DFT results

WC (P-6m2), Rh migration by the vacancy mechanism, on W's site, paired with a vacancy of W
functional: optB86b-vdW on r2SCAN geometries
remark: not checked against measurements; activation energies built on it missed their lab check
activation energy for migration within the (001) plane: 3.96 eV
upper limit on the migration energy for diffusion in all three dimensions: 4.25 eV
highest transition-state energy among the impurity hops, referenced to the ground-state impurity–vacancy complex: 3.70 eV